Simulation summary

Crystal & Functional & Remark & lg(k$_{des}$/s⁻¹) at T = 200 °C & lg(k$_{des}$/s⁻¹) at T = 300 °C & lg(k$_{des}$/s⁻¹) at T = 400 °C \\
\hline
CF2O adsorbed on Ir(100) & detailed balance with unit sticking on rev-vdW-DF2 & this method missed its lab check on binding energies & 10.4 & 11.5 & 12.2 \\